Simulation summary

GGA-PBEsol predicts that Sn$_2$Fe$_2$La (I4/mmm) has a net magnetization of 0.99 μB per atom. DFT-LDA gives HfVSe4 (P-3m1) a net magnetization of 0.18 μB per atom. HSE predicts that SnPt$_4$U (F$\bar{4}$3m) has a net magnetization of 0.39 μB per atom. HSEsol gives L10 CoNi (P4/mmm) (1 + 1 superlattice) a net magnetization of 1.28 μB per atom. In experiments on Co0.5Ni0.5 (alloy, fcc, Fm-3m), the saturation moment per atom is 1.173 μB (298 K). DFT-LDA gives TaFeNi2 (P4/mmm) a net magnetization of 0.12 μB per atom. BEEF-vdW gives NiCoMn$_6$ (P$\bar{6}$m2) ((1,1) superlattice) a net magnetization of 0.06 μB per atom. BEEF-vdW gives manganese diboride (P6/mmm) (remark: not the ground state) a net magnetization of 0.61 μB per atom. Measurements on it find a saturation moment per atom of 0.19 μB (per Mn atom, corrected for Mn3B4 impurity). r2SCAN+SOC gives Na2TiAlTe4 (P-3m1) (1 + 1 superlattice) a net magnetization of 0.12 μB per atom. r²SCAN predicts that CuIr$_4$Fe$_3$ (P4/mmm) (remark: not the ground state) has a net magnetization of 1.23 μB per atom. HSE gives LaCmBr$_6$ (P$\bar{6}$) a net magnetization of 0.88 μB per atom. LDA (VWN) predicts that MoWCoNi (P4/nmm) (1 + 1 superlattice) has a net magnetization of 0.00 μB per atom. r²SCAN predicts that Gd2Ir3Rh3C2 (R-3m) (2 + 2 superlattice) has a net magnetization of 1.40 μB per atom. OFR2 predicts that TmCsO$_2$ (R$\bar{3}$m) has a net magnetization of 0.50 μB per atom. GGA-PBEsol predicts that ordered GdNiSn$_{0.5}$Ge$_{0.5}$ (P$\bar{6}$m2) ((1,1) superlattice) has a net magnetization of 2.35 μB per atom. r2SCAN+rVV10 gives FeSrO$_2$ (Cmcm) a net magnetization of 1.00 μB per atom. HSE gives MnAsTe$_2$ (R$\bar{3}$m) ((1,1) superlattice) a net magnetization of 1.19 μB per atom.